DFT results

[HSE06 on r2SCAN+rVV10 geometries] slab model of the orthorhombic Pca21 ZrO₂ (111) surface (free-standing, 2 cation layers), 4 × (2 F in place of one O) on each side of the 46 Å² cell, polar c-axis, sides named by the as-cut polarization direction (remark: not checked against measurements; the film left that phase as it relaxed, and what it became depends on the search; the phase may yet survive in DFT): vacuum level at the polarization's positive face minus that at its negative face = -0.13 eV